Simulation summary

Zr₄SbN₂S (P6̄m2)
functional: r²SCAN
second-order elastic constant C11: 259 GPa
second-order elastic constant C12: 99.6 GPa
second-order elastic constant C13: 117 GPa
second-order elastic constant C33: 298 GPa
second-order elastic constant C44: 117 GPa

KTlTeO₃ (P3̄)
functional: r²SCAN + spin-orbit coupling
valence-band spin splitting: 0.00 meV
linear-in-k valence-band spin-splitting parameter: 0.00 eV Å
spin-orbit-induced spin splitting in the conduction band: 0.00 meV
conduction-band spin-splitting coefficient α: 0.00 eV Å

Sr₂Ca₂Ni₃C₅ (C2/m)
functional: r²SCAN
second-order elastic constant C11: 131 GPa
second-order elastic constant C12: 32.1 GPa
second-order elastic constant C13: 85.9 GPa
second-order elastic constant C22: 159 GPa
second-order elastic constant C23: 44.0 GPa
second-order elastic constant C33: 116 GPa

C₁₀H₁₁BrO (P2₁)
functional: r²SCAN+rVV10 shifted to the HSE06 gap
index of refraction at 589 nm for light polarized 13° from the c-axis: 1.76
refractive index for 589 nm light polarised parallel to the b-axis: 1.79
refractive index at 589 nm for light polarized at 25° to a: 1.83